DFT results

| Compound | Space group | Case | Theory | Remark | Result |
|---|---|---|---|---|---|
| tetragonal CrPd$_8$ | I4/mmm | (110) face, 11.6 Å film | r2SCAN+rVV10 | not the ground state | electronic density of states near the Fermi level (within about 0.2 eV) 1.406 states/eV per atom; spin polarization near E$_F$ 37.86 %; largest on-site spin moment 3.217 Bohr magnetons |
| MgHf2Ir3 | P4/mmm | (101) surface, 9.0 Å film | DFT-LDA | doubtful: it includes the strain energy of another functional's geometry | specific surface energy 2.60 J/m2 |